Computed values

We ran r2SCAN on r2SCAN+rVV10 geometries on a freestanding Hf0.5Zr0.5O2 membrane with (101) faces and 8 cation layers, derived from the polar oIII polymorph (Pca2_1) (P ∥ c, alternating Hf/Zr planes, 1 HCl(ads)/37 Å² on each face) (remark: not checked against measurements) and found that its energy of the crystal that it was cut from relative to the bulk monoclinic (P21/c) phase is 54.6 meV per cation.
When the complex formed by substitutional chlorine on the carbon site and substitutional vanadium on the silicon site in 4H-silicon carbide in P6_3mc (4H polytype, charge +2, spin 1, on the quasi-cubic site of C and the quasi-cubic site of Si, about C3v symmetry, nucleus: Si with 4 C at 1.84 to 1.91 Å, 3.17 Å from the atom with the most spin, mean of 6 alike) is calculated with PBEsol on HSE06 geometries, the net spin on the atom (in its Voronoi cell) is 0.008 electrons.
We ran one-shot HSE06 on r2SCAN+rVV10 orbitals and geometries on an isolated Al2O3(-201) slab of 6 cation layers built from the θ phase (C2/m) (orientation referred to a 11.8 Å × 2.9 Å × 5.6 Å cell, 2×1 periodic cell, after adsorption of 4 H2O per 41 Å² on each face) (remark: this method missed its lab check; some molecules are loosely bound and turn easily; sensitive to the arrangement of H; the k-mesh can miss a band edge) and found that its ionisation energy (from the bulk band edge, mean of both faces) is 7.80 eV.
When polar orthorhombic HfO2 (space group 29) with cation-site Y at 12.5% and compensating O vacancies on 3.12% of the O sublattice (on a (001) polar-phase template at +2% epitaxial strain, in its own energetically favored orientation, one Hf28Y4O62 quasirandom configuration) is calculated with DFT (LDA) (remark: not checked against measurements), the energy relative to the polar Pca21 film is -16.2 meV per formula unit.
When the reaction In* + 3 F* + CH3COOH(g) → In vacancy + InF2(CH3COO)(g) + HF(g) at a top In atom (originally bonded to 3 O and 3 F) on fluorinated (111) facet of bixbyite In2O3 carrying 3.4 F per square nanometre (1.78 nm² slab cell) is calculated with rev-vdW-DF2//r2SCAN+rVV10 (remark: r2SCAN+rVV10 missed its lab check on which materials etch), the overall reaction energy per atom removed is 4.92 eV.
We ran HSE06 on r2SCAN geometries on an O atom (bonded to 1 Ga and 2 Zn; 3.79 Å from the defect) at an O vacancy holding two H (charge 0; as two H on metals; the missing O was bonded to 3 Ga; nearest metals Ga at 1.8 Å, Ga at 2.1 Å, Ga at 2.2 Å, Zn at 3.4 Å and Ga at 3.5 Å) in non-crystalline Ga-Zn oxide of metal composition Ga:Zn = 2:1 (remark: such values missed their lab check; a learned potential made the glass) and found that its quadrupole coupling C_Q of ¹⁷O is 5.89 MHz.
When MgCp2 adsorbed on Ge(100)-(2×1), with one OH and one H on each dimer, and every OH on the same side of the row (molecular adsorption, coverage 0.78 nm⁻²) is calculated with r2SCAN+rVV10 (remark: partly dissociated, with a bond stretched by over 18%), the shortest bond from adsorbate Mg to surface O is 2.05 Å, the largest change in Mg-C bond length on adsorption is 1.254 Å and the largest change in C-C bond length on adsorption is -0.016 Å.
We ran DFT-r2SCAN on substitutional nickel on the indium site in ZB indium phosphide (lowest-energy configuration for each charge state) and found that its lowest principal value of the elastic dipole (positive if it expands the crystal) (charge -1, Fermi level at the valence band top) is -9.7 eV, its middle principal value of the elastic dipole (positive if it expands the crystal) (charge -1, Fermi level at the valence band top) is -9.7 eV and its highest principal value of the elastic dipole (positive if it expands the crystal) (charge -1, Fermi level at the valence band top) is -5.5 eV.